Q: What does HSE06 give for NaTl<sub>4</sub>Nb<sub>3</sub>O<sub>14</sub> (space group R-3m)?
A: The calculated band-gap energy is 2.0 eV.

Q: What does r2SCAN give for K<sub>4</sub>Ta<sub>3</sub>NbO<sub>12</sub> (space group Amm2)?
A: The calculated band-gap energy is 2.6 eV.

Q: What does HSE06 give for Zn<sub>2</sub>InAl<sub>3</sub>Se<sub>8</sub> (space group P-4)?
A: The calculated band-gap energy is 2.9 eV.

Q: What does HSE06 give for Ba<sub>3</sub>BeO<sub>4</sub> (space group R-3c)?
A: The calculated band-gap energy is 4.2 eV.

Task: estimate the HSE06 result for RuIrP<sub>2</sub> (space group P2<sub>1</sub>/m).
Answer: calculated band-gap energy 0.0 eV

Task: estimate the HSE06 result for YTi<sub>3</sub>O<sub>6</sub> (space group P-1).
Answer: calculated band-gap energy 1.0 eV

Q: What does HSEsol give for Sr<sub>8</sub>CuIn<sub>14</sub>PSe<sub>16</sub>S<sub>16</sub> (space group Pm)?
A: The calculated band-gap energy is 1.8 eV.

Task: estimate the HSE06 result for Bi<sub>2</sub>MgO<sub>6</sub> (space group P-31m).
Answer: calculated band-gap energy 2.1 eV
As measured, Bi2MgO6 (phase not stated) has a band gap of 1.8 eV (approximate, n-type conductor).